Calculated properties

Ba6AgN2 (C2/m) was studied in r²SCAN+rVV10, where its ΔEf equals -0.4 eV per atom.
CuSn2As3 (Cc) was studied in hybrid DFT (HSE06), where its calculated E_gap with SO coupling equals 0.00 eV.
Within r²SCAN+rVV10, Cs2NaTbCl6 (Fm-3m) is found to have a Pugh's ductility index (B/G) of 1.74, a longitudinal sound velocity of 3.47 km/s, a transverse acoustic velocity of 1.98 km/s, a mean sound velocity vm of 2.20 km/s, a θ_Debye of 210 K and an amorphous limit of the lattice thermal conductivity of 0.43 W/m·K.
Within r²SCAN+U, InRhPuO6 (P-31c) is found to have a ΔEf of -1.9 eV per atom.